| Compound | System | Functional | Remark | Core-level Hf 4f7/2 binding-energy shift (relative to the substrate's own line) [eV] |
|---|---|---|---|---|
| hydroxylated monoclinic HfO2(-111) surface (2.3 terminal OH/nm², 2.3 bridging OH/nm²) | surface Hf atom (bonded to 7 O; 1.5 Å below the adsorbate-free surface's top heavy atom) beside the adsorbed product of the step O-H* + SiMe3(NMe2) → O-SiMe3* + HNMe2, surface coverage 0.76 nm⁻² | PBEsol ΔSCF on r²SCAN+rVV10 geometries | its lab check passed, but had no case like this; the product may have lower forms; less sure for a transition metal in a compound | 0.30 |